Calculated properties

r2SCAN meta-GGA gives vacancy-compensated Sc-doped Pca2₁ ZrO₂, Sc on 6.25% of cation sites and vacancies on 1.56% of O sites (Zr₃₀Sc₂O₆₃ SQS (one configuration), (001) film strained biaxially by +3%, collective polarization reversal, anions crossing the cation planes, Pbcm-mediated) (remark: not checked against measurements) an energy barrier for polarization reversal of 165.8 meV per formula unit, an energy of the switched state relative to the initial state, with the dopant sites unchanged of 2.2 meV per formula unit and a spontaneous polarisation along c, taken as half the switched charge of 74.8 μC/cm2.
DFT (PBEsol) predicts that vacancy-compensated Al-doped Pca2₁ HfO₂, Al on 6.25% of cation sites and vacancies on 1.56% of O sites (0 GPa, one Hf₃₀Al₂O₆₃ quasirandom supercell, spatially uniform +P to −P switching, cross-plane oxygen motion through Pbcm) (remark: not checked against measurements) has an energy barrier for polarization reversal of 153.2 meV per formula unit, an energy of the switched state relative to the initial state, with the dopant sites unchanged of 12.2 meV per formula unit and a spontaneous polarisation along c, taken as half the switched charge of 71.4 μC/cm2.
DFT (PBEsol) predicts that polar orthorhombic (Pca21) Hf0.5Zr0.5O2 with Gd on 12.5% of the cation sites and Nb on 12.5% of the cation sites (stress-free, one quasi-random Hf12Zr12Gd4Nb4O64 cell, uniform polarization reversal with the polar and spacer layers swapping roles) (remark: not checked against measurements) has an energy barrier for polarization reversal of 29.5 meV per formula unit, an energy of the switched state relative to the initial state, with the dopant sites unchanged of -9.0 meV per formula unit and a spontaneous polarisation along c, taken as half the switched charge of 52.7 μC/cm2.
r²SCAN+rVV10 gives w-AlN:Sc with Sc at 8.33% of cation sites ((0001) film biaxially strained by -1%, one Al₄₄Sc₄N₄₈ SQS, P reversal in 48 f.u., lowest path found, path unconstrained) (remark: not checked against measurements) an energy barrier for polarization reversal of 85.9 meV per formula unit.
r²SCAN+rVV10 predicts that ZrO₂:Ge (Pca2₁, Ge on 6.25% of cation sites) (Zr₃₀Ge₂O₆₄ SQS (one configuration), (111) film strained biaxially by 0%, collective polarization reversal, anions crossing the cation planes, Pbcm-mediated) (remark: not checked against measurements) has an energy barrier for polarization reversal of 150.6 meV per formula unit, an energy of the switched state relative to the initial state, with the dopant sites unchanged of 0.2 meV per formula unit, a spontaneous polarisation along c, taken as half the switched charge of 77.0 μC/cm2 and a P_s (⊥ film plane) of 45.0 μC/cm2.
r²SCAN+rVV10 gives w-Al₀.₈₃Sc₀.₁₇N:Y with Y at 8.33% of cation sites (fully relaxed, one Al₃₆Sc₈Y₄N₄₈ SQS, lowest unconstrained polarization switching pathway found for 48 f.u.) (remark: not checked against measurements) an energy barrier for polarization reversal of 62.6 meV per formula unit.
r2SCAN meta-GGA gives Al,F-codoped polar orthorhombic ZrO₂ (Pca2₁) with Al on 6.25% of cation sites and F on 3.12% of anion sites (0 GPa, one Zr₃₀Al₂O₆₂F₂ quasirandom supercell, spatially uniform +P to −P switching, cross-plane oxygen motion through Pbcm) (remark: not checked against measurements) an energy barrier for polarization reversal of 136.1 meV per formula unit, an energy of the switched state relative to the initial state, with the dopant sites unchanged of 6.4 meV per formula unit and a spontaneous polarisation along c, taken as half the switched charge of 73.4 μC/cm2.
DFT (PBEsol) predicts that vacancy-compensated Mg-doped Pca2₁ Hf₀.₅Zr₀.₅O₂, Mg on 3.12% of cation sites and vacancies on 1.56% of O sites (biaxially strained (+3%) (111) film, single Zr₁₆Hf₁₅MgO₆₃ SQS, coherent polarization reversal by exchange of the polar and nonpolar spacer layers) (remark: not checked against measurements; another path to the same state is lower) has an energy barrier for polarization reversal of 52.1 meV per formula unit.
r2SCAN meta-GGA gives w-Al₀.₇₅Sc₀.₂₅N:La with La at 4.17% of cation sites (fully relaxed, one Al₃₄Sc₁₂La₂N₄₈ SQS, lowest unconstrained polarization switching pathway found for 48 f.u.) (remark: not checked against measurements) an energy barrier for polarization reversal of 66.2 meV per formula unit.
DFT-LDA gives w-GaN:Sc with Sc at 16.7% of cation sites ((0001) film biaxially strained by -1%, one Ga₄₀Sc₈N₄₈ SQS, P reversal in 48 f.u., lowest path found, path unconstrained) (remark: not checked against measurements) an energy barrier for polarization reversal of 109.5 meV per formula unit.
r2SCAN meta-GGA gives vacancy-compensated Mg-doped Pca2₁ HfO₂, Mg on 3.12% of cation sites and vacancies on 1.56% of O sites (biaxially strained (-1%) (001) film, single Hf₃₁MgO₆₃ SQS, coherent polarization reversal by exchange of the polar and nonpolar spacer layers) (remark: not checked against measurements) an energy barrier for polarization reversal of 78.1 meV per formula unit, an energy of the switched state relative to the initial state, with the dopant sites unchanged of 20.8 meV per formula unit and a spontaneous polarisation along c, taken as half the switched charge of 52.4 μC/cm2.
r2SCAN meta-GGA predicts that Hf₀.₅Zr₀.₅O₂:Ce (Pca2₁, Ce on 6.25% of cation sites) ((001) film biaxially strained by +1%, one Hf₁₅Zr₁₅Ce₂O₆₄ SQS, P reversal in 32 f.u., lowest path found, path unconstrained) (remark: not checked against measurements) has an energy barrier for polarization reversal of 27.1 meV per formula unit.
DFT (PBEsol) predicts that vacancy-compensated Gd-doped Pca2₁ ZrO₂, Gd on 6.25% of cation sites and vacancies on 1.56% of O sites (-1% biaxially strained (001) film, disorder represented by a single Zr₃₀Gd₂O₆₃ SQS, concerted polarization flip along the tetragonal pathway) (remark: not checked against measurements) has an energy barrier for polarization reversal of 27.5 meV per formula unit, an energy of the switched state relative to the initial state, with the dopant sites unchanged of 16.6 meV per formula unit and a spontaneous polarisation along c, taken as half the switched charge of 50.9 μC/cm2.
r²SCAN+rVV10 gives polar orthorhombic (Pca21) HfO2 ((111) film at +1% biaxial strain, uniform polarization reversal with oxygen crossing the cation planes, through Pbcm) (remark: not checked against measurements) an energy barrier for polarization reversal of 177.9 meV per formula unit, a spontaneous polarisation along c, taken as half the switched charge of 69.5 μC/cm2 and a P_s (⊥ film plane) of 40.1 μC/cm2.
r2SCAN meta-GGA predicts that vacancy-compensated Cd-doped Pca2₁ HfO₂, Cd on 9.38% of cation sites and vacancies on 4.69% of O sites (0 GPa, one Hf₂₉Cd₃O₆₁ quasirandom supercell, spatially uniform +P to −P switching, cross-plane oxygen motion through Pbcm) (remark: not checked against measurements; includes an atom's hop to another site) has an energy barrier for polarization reversal of 180.5 meV per formula unit, an energy of the switched state relative to the initial state, with the dopant sites unchanged of 25.3 meV per formula unit and a spontaneous polarisation along c, taken as half the switched charge of 69.8 μC/cm2.
DFT (PBEsol) gives wurtzite AlN with B on 16.7% of the cation sites ((0001) film at +1% biaxial strain, one quasi-random Al40B8N48 cell, lowest unconstrained path found for polarization reversal in 48 formula units) (remark: not checked against measurements) an energy barrier for polarization reversal of 77.2 meV per formula unit.
r²SCAN+rVV10 gives vacancy-compensated Gd-doped Pca2₁ Hf₀.₅Zr₀.₅O₂, Gd on 6.25% of cation sites and vacancies on 1.56% of O sites ((001) film biaxially strained by +3%, one Hf₁₅Zr₁₅Gd₂O₆₃ SQS, P reversal in 32 f.u., lowest path found, path unconstrained) (remark: not checked against measurements; the path passes a structure below both polar states; its saddle is one of uniform reversal) an energy barrier for polarization reversal of 20.2 meV per formula unit.
DFT (PBEsol) predicts that HfO₂ (polar orthorhombic, No. 29) doped with La and Nb on 3.12% and 3.12% of the cation sites respectively (no applied stress, one quasirandom Hf₃₀LaNbO₆₄ supercell, single-domain homogeneous reversal by way of the T phase (P4_2/nmc)) (remark: not checked against measurements) has an energy barrier for polarization reversal of 66.9 meV per formula unit, an energy of the switched state relative to the initial state, with the dopant sites unchanged of -3.5 meV per formula unit and a spontaneous polarisation along c, taken as half the switched charge of 53.5 μC/cm2.
r²SCAN+rVV10 predicts that wurtzite Al0.83Sc0.17N with Y on 2.08% of the cation sites (stress-free, one quasi-random Al39Sc8YN48 cell, lowest unconstrained path found for polarization reversal in 48 formula units) (remark: not checked against measurements) has an energy barrier for polarization reversal of 76.8 meV per formula unit.
DFT (PBEsol) gives ZrO₂ (polar orthorhombic, No. 29) doped with Lu and Nb on 12.5% and 12.5% of the cation sites respectively (no applied stress, one quasirandom Zr₂₄Lu₄Nb₄O₆₄ supercell, single-domain homogeneous reversal by way of the T phase (P4_2/nmc)) (remark: not checked against measurements) an energy barrier for polarization reversal of 33.8 meV per formula unit, an energy of the switched state relative to the initial state, with the dopant sites unchanged of -1.2 meV per formula unit and a spontaneous polarisation along c, taken as half the switched charge of 54.4 μC/cm2.
DFT (PBEsol) predicts that Gd,F-codoped polar orthorhombic Hf₀.₅Zr₀.₅O₂ (Pca2₁) with Gd on 6.25% of cation sites and F on 3.12% of anion sites (0 GPa, one Hf₁₅Zr₁₅Gd₂O₆₂F₂ quasirandom supercell, spatially uniform +P to −P switching, cross-plane oxygen motion through Pbcm) (remark: not checked against measurements) has an energy barrier for polarization reversal of 143.2 meV per formula unit, an energy of the switched state relative to the initial state, with the dopant sites unchanged of 0.9 meV per formula unit and a spontaneous polarisation along c, taken as half the switched charge of 64.9 μC/cm2.
DFT (PBEsol) predicts that w-AlN:B with B at 8.33% of cation sites ((0001) film, -1% biaxial strain, Al₄₄B₄N₄₈ SQS cell, homogeneous polarization switching via the h-BN-like structure) (remark: not checked against measurements) has an energy barrier for polarization reversal of 435.7 meV per formula unit and an energy of the switched state relative to the initial state, with the dopant sites unchanged of 0.0 meV per formula unit.
r²SCAN+rVV10 gives polar orthorhombic (Pca21) HfO2 with Si on 6.25% of the cation sites ((111) film at +1% biaxial strain, one quasi-random Hf30Si2O64 cell, uniform polarization reversal with oxygen crossing the cation planes, through Pbcm) (remark: not checked against measurements) an energy barrier for polarization reversal of 206.4 meV per formula unit, an energy of the switched state relative to the initial state, with the dopant sites unchanged of 3.8 meV per formula unit, a spontaneous polarisation along c, taken as half the switched charge of 83.4 μC/cm2 and a P_s (⊥ film plane) of 48.3 μC/cm2.
HSE06 on r²SCAN+rVV10 geometries gives polar orthorhombic (Pca21) ZrO2 with Sc on 6.25% of the cation sites and Nb on 6.25% of the cation sites (stress-free, one quasi-random Zr28Sc2Nb2O64 cell, uniform polarization reversal with oxygen crossing the cation planes, through Pbcm) (remark: not checked against measurements) an energy barrier for polarization reversal of 154.6 meV per formula unit.